DFT results

r²SCAN gives P42/nmc tetragonal Hf0.5Zr0.5O2, Al on 6.25% of cation sites, compensating O vacancies on 1.56% of O sites (clamped to the polar phase's (001) plane at -1% biaxial strain, in its own lowest orientation, one quasi-random Hf15Zr15Al2O63 cell) (remark: the same calculation in r2SCAN+rVV10 missed its lab check) a relative energy (polar Pca2_1 film = 0) of 14.3 meV per formula unit.

HSE06 on r2SCAN+rVV10 geometries gives P21/c-HfO2 (clamped to the polar phase's (011) plane at -1% biaxial strain, in its own lowest orientation) (remark: not checked against measurements) a relative energy (polar Pca2_1 film = 0) of -30.3 meV per formula unit.

PBEsol gives Ba:HfO2 in the antipolar Pbca phase, 3.12 cation% Ba, with compensating V_O on 1.56% of O sites (clamped to the polar phase's (001) plane at +3% biaxial strain, in its own lowest orientation, one quasi-random Hf31BaO63 cell) (remark: not checked against measurements) a relative energy (polar Pca2_1 film = 0) of -37.0 meV per formula unit.

HSE06 on r2SCAN+rVV10 geometries predicts that polar o-HfO2 with 3.12% of the cations replaced by Sr and 1.56% of the O sites left vacant as compensation (clamped to the polar phase's (111) plane at -3% biaxial strain, in its own lowest orientation, one quasi-random Hf31SrO63 cell) (remark: not checked against measurements) has a relative energy (polar Pca2_1 film = 0) of -0.6 meV per formula unit.

r2SCAN+rVV10 gives polar o-HfO2 with 3.12% of the cations replaced by Ca and 1.56% of the O sites left vacant as compensation (clamped to the polar phase's (001) plane at -1% biaxial strain, in its own lowest orientation, one quasi-random Hf31CaO63 cell) (remark: not checked against measurements) a relative energy (polar Pca2_1 film = 0) of 0.0 meV per formula unit.

r²SCAN predicts that P42/nmc tetragonal ZrO2, Y on 6.25% of cation sites, compensating O vacancies on 1.56% of O sites (clamped to the polar phase's (111) plane at +1% biaxial strain, in its own lowest orientation, one quasi-random Zr30Y2O63 cell) (remark: the same calculation in r2SCAN+rVV10 missed its lab check; the tetragonal cell has distorted in this method) has a relative energy (polar Pca2_1 film = 0) of 2.9 meV per formula unit.

LDA gives antipolar o-Hf0.5Zr0.5O2 (Pbca) with Ce substituted at 6.25% of the cation sites (clamped to the polar phase's (111) plane at +2% biaxial strain, in its own lowest orientation, one quasi-random Hf15Zr15Ce2O64 cell) (remark: not checked against measurements) a relative energy (polar Pca2_1 film = 0) of -8.5 meV per formula unit.

LDA gives polar orthorhombic (Pca21) Hf0.5Zr0.5O2 (clamped to the polar phase's (111) plane at +2% biaxial strain, in its own lowest orientation, one quasi-random Hf16Zr16O64 cell) (remark: not checked against measurements) a relative energy (polar Pca2_1 film = 0) of 0.0 meV per formula unit.

r2SCAN+rVV10 predicts that antipolar orthorhombic (Pbca) ZrO2 with Si on 6.25% of the cation sites (clamped to the polar phase's (001) plane at -3% biaxial strain, in its own lowest orientation, one quasi-random Zr30Si2O64 cell) (remark: not checked against measurements) has a relative energy (polar Pca2_1 film = 0) of -21.4 meV per formula unit.

LDA predicts that tetragonal (P42/nmc) Hf0.5Zr0.5O2 with Ga on 6.25% of the cation sites and compensating vacancies on 1.56% of the O sites (clamped to the polar phase's (001) plane at -1% biaxial strain, in its own lowest orientation, one quasi-random Hf15Zr15Ga2O63 cell) (remark: the same calculation in r2SCAN+rVV10 missed its lab check) has a relative energy (polar Pca2_1 film = 0) of 0.5 meV per formula unit.

HSE06 on r2SCAN+rVV10 geometries predicts that antipolar o-Hf0.5Zr0.5O2 (Pbca) with Ti substituted at 6.25% of the cation sites (clamped to the polar phase's (001) plane at -2% biaxial strain, in its own lowest orientation, one quasi-random Hf15Zr15Ti2O64 cell) (remark: not checked against measurements) has a relative energy (polar Pca2_1 film = 0) of -36.9 meV per formula unit.

HSE06 on r2SCAN+rVV10 geometries gives P42/nmc tetragonal Hf0.5Zr0.5O2, La on 6.25% of cation sites, compensating O vacancies on 1.56% of O sites (clamped to the polar phase's (111) plane at +2% biaxial strain, in its own lowest orientation, one quasi-random Hf15Zr15La2O63 cell) (remark: the same calculation in r2SCAN+rVV10 missed its lab check; the tetragonal cell is distorted, and is tetragonal only on average) a relative energy (polar Pca2_1 film = 0) of 2.7 meV per formula unit.

LDA gives Al-doped monoclinic ZrO2 (P21/c) with Al on 6.25% of cation sites and charge-compensating vacancies on 1.56% of O sites (clamped to the polar phase's (001) plane at +2% biaxial strain, in its own lowest orientation, one quasi-random Zr30Al2O63 cell) (remark: not checked against measurements; the polar phase is strongly distorted) a relative energy (polar Pca2_1 film = 0) of -61.6 meV per formula unit.

PBEsol predicts that Ca:Hf0.5Zr0.5O2 in the antipolar Pbca phase, 3.12 cation% Ca, with compensating V_O on 1.56% of O sites (clamped to the polar phase's (111) plane at -2% biaxial strain, in its own lowest orientation, one quasi-random Zr16Hf15CaO63 cell) (remark: not checked against measurements) has a relative energy (polar Pca2_1 film = 0) of -18.4 meV per formula unit.

r²SCAN gives monoclinic (P21/c) Hf0.5Zr0.5O2 with Sc on 6.25% of the cation sites and compensating vacancies on 1.56% of the O sites (clamped to the polar phase's (111) plane at +1% biaxial strain, in its own lowest orientation, one quasi-random Hf15Zr15Sc2O63 cell) (remark: not checked against measurements) a relative energy (polar Pca2_1 film = 0) of 25.7 meV per formula unit.

PBEsol predicts that Y-Ta co-doped m-ZrO2 (P21/c), 6.25 cat% Y and 6.25 cat% Ta (clamped to the polar phase's (001) plane at -2% biaxial strain, in its own lowest orientation, one quasi-random Zr28Y2Ta2O64 cell) (remark: not checked against measurements) has a relative energy (polar Pca2_1 film = 0) of -36.2 meV per formula unit.